{"compound": "OsAl", "space_group": "Pm3̄m, cubic", "system": "nickel impurity atoms dissolved, Δμ_i ≤ 0 and vacancy E_f ≥ 0 as the only bounds on the rich limits, no limits from other compounds", "method": "PBEsol on r2SCAN geometries", "remark": "the same calculation in r2SCAN missed its lab check; this route is in doubt", "equilibrium activation energy of diffusion by Os vacancies, from its most stable site (Os-rich) [eV]": 4.36, "equilibrium activation energy of diffusion by Al vacancies, from its most stable site (Os-rich) [eV]": 7.30, "equilibrium activation energy of diffusion by Os vacancies, from its most stable site (Al-rich) [eV]": 3.66, "equilibrium activation energy of diffusion by Al vacancies, from its most stable site (Al-rich) [eV]": 9.42}